When LaPd4Au in Cmmm (on the lattice of LaPd4Cu) is calculated with LDA, the calculated band gap is 0.00 eV.
We ran HSE06 on SnZnAg$_{2}$Te$_{4}$ in I$\bar{4}$ and found that its calculated band gap is 0.90 eV.
We ran r2SCANh on AlScN$_{2}$ in R$\bar{3}$m (-0.8% axial strain in the [11$\bar{2}$0] direction) and found that its calculated band gap is 1.83 eV.
When Al$_{2}$Sr$_{2}$Si$_{2}$P$_{5}$N in P1 is calculated with HSE06, the calculated band gap is 1.97 eV.
We ran r²SCAN on YTiInGa in F-43m (remark: not the ground state) and found that its calculated band gap is 0.00 eV.
When LiScNiSi in F-43m (-1.2% biaxial strain in the (001) plane) is calculated with HSE06, the calculated band gap is 0.94 eV.
When W3As4 in I4/mmm is calculated with LDA, the calculated band gap is 0.00 eV.
We ran HSE06+D3(BJ) on VNO$_{2}$F$_{6}$ in Cmmm (external pressure of 4 GPa) and found that its calculated band gap is 5.17 eV.
We ran HSE06 on La3O2S in P-3m1 (on the lattice of La3N2S) and found that its calculated band gap is 0.00 eV.
We ran HSE06 on K2ThGeSeS3 in Pm (on the lattice of K2ThSnSeS3) and found that its calculated band gap is 2.56 eV.
When Pb$_{6}$S$_{5}$Se in C2/m is calculated with AM05, the calculated band gap is 0.27 eV.
When Ga$_{4}$Ti$_{2}$Y in I4/mmm is calculated with PBEsol+DMFT, the calculated band gap is 0.00 eV.